Computed values

## InGaSSe in R3m, sheet, 1 layer
PBE0@PBE results
remark: doubtful
electron affinity (EA): 3.35 eV

## Sb2 Se2 Te1 in R3m, 2D sheet, 2 layers
hybrid DFT (HSE06) results
remark: doubtful
electron affinity (EA): 4.17 eV

## Ge1 O3 Ti1 in R-3, 2D sheet, 2 layers
DFT (PBE) results
electron affinity (EA): 3.90 eV

## BaSnO2 in P21/c, (010) surface, 10.9 Å film
DFT (PBE) results
electron affinity (EA): 0.90 eV